Computed values

SiO2(0001) (α-quartz) with a surface hydroxyl density of 9.7 nm⁻² in the form of geminal silanols, etch step (*O)2SiF2 + HF(g) + NH3(g) → (*O)SiF3 + *OH + NH3(g) (HF breaking the Si-O back bond, with NH3 as the proton's relay), 1.44 nm^2 surface supercell; RPBE//r2SCAN+rVV10 (remark: r2SCAN+rVV10 missed its lab check on barriers; a barrierless path may exist; a higher saddle may lie on the way; the saddle covers only a later part of the step); activation barrier (from the adsorbed state): 1.71 eV; transition-state energy (relative to the separated reactants): 0.68 eV
H-saturated Si(100)-2×1 (two H per dimer, one on each Si), reaction Si-H* + AlEt3 → Si-Et* + AlHEt2 (ligand's swap with surface hydrogen), slab area 1.18 nm² per cell; RPBE//r2SCAN+rVV10 (remark: not checked against measurements); activation barrier (from the adsorbed state): 1.16 eV; transition-state energy (relative to the separated reactants): 1.53 eV; reverse barrier (from the adsorbed products): 0.77 eV; overall barrier (largest rise from any state to a later one, desorption included): 1.53 eV
hydrogen-terminated germanium (111) with one Ge-H bond per top-layer atom, etch step (*Ge)GeH(OH)2 → *GeH + Ge(OH)2(g) (Ge(OH)2 leaving), supercell cross-section 1.25 nm²; HSE06-D3(BJ)//r2SCAN+rVV10 with a CCSD(T) cluster correction (remark: r2SCAN+rVV10 missed its lab check on barriers); activation barrier: 2.09 eV; reverse barrier (from the adsorbed products): 1.42 eV
β-Si3N4(0001), surface coverage 6.0 NH2 nm⁻² and 6.0 NH nm⁻², reaction N-SiH2(NHtBu)* + NH2 → N-SiH2(NH2)* + NHtBu (ligand's substitution by a radical; following N-H* + SiH2(NHtBu)2 → N-SiH2(NHtBu)* + tBuNH2; the grafted Si is bonded to one NH of the surface), periodic surface cell, 1.50 nm²; RPBE//r2SCAN+rVV10 (remark: not checked against measurements; a barrierless path may exist); activation barrier (largest rise from a minimum to a saddle): 0.04 eV; transition-state energy (relative to the separated reactants): 0.17 eV; reverse barrier (largest rise from a minimum to a saddle): 0.52 eV; overall barrier (largest rise from any state to a later one, desorption included): 0.17 eV